Simulation summary

compound; space group; theory; result
Ce2 H4 Se1; R-3m, No. 166; r2SCAN meta-GGA; electron effective mass m* 7.40 m_e
Ca1 Hg1 Mg1 Pb1; F-43m, No. 216; r2SCAN meta-GGA; E_hull 20 meV per atom
TiNiRuIr; Pmmm; r2SCAN meta-GGA; "zz component of the Ir electric-field-gradient tensor in its principal axis system 8.49 ×10²¹ V/m²; asymmetry parameter of the electric field gradient at Ir 0.87; magnitude of the Ir quadrupole coupling constant 167 MHz; Ir NQR frequency ν_NQR (highest line) 93.7 MHz"
Pd2 Si4 Sr3; C2/m, No. 12; r2SCAN meta-GGA; visible light transmittance of a 10 nm film 41 %